- SnReMo₂S₈ (Amm2): r²SCAN+D3(BJ) density of states within about 0.4 eV of the Fermi energy 0.268 states/eV per atom, relative energy vs. the Pmm2 ordering with 57% heteroatomic pairs -7.786 meV atom⁻¹
- FeCu2 (Fmmm), +1.5% biaxial strain in the (001) plane, other dimensions held: DFT (PBEsol) (remark: not the ground state) density of states within about 0.4 eV of the Fermi energy 1.288 states/eV per atom, maximum spin magnetic moment on a single atom 2.192 Bohr magnetons, average in-plane stress (tensile positive) 4.593 GPa
- cadmium ferrite (Imma), using the MgFe₂O₄ cell parameters: DFT (PBEsol) density of states within about 0.4 eV of the Fermi energy 0.302 states/eV per atom, spin polarization around the Fermi energy 25.02 %, Voigt–Reuss–Hill shear modulus 42.91 GPa, modulus of elasticity (Hill average) 121.3 GPa, maximum spin magnetic moment on a single atom 3.212 Bohr magnetons, Poisson's ratio (Hill) 0.413
- IrRuLaAsP (C222₁): r²SCAN+SOC density of states within about 0.4 eV of the Fermi energy 0.465 states/eV per atom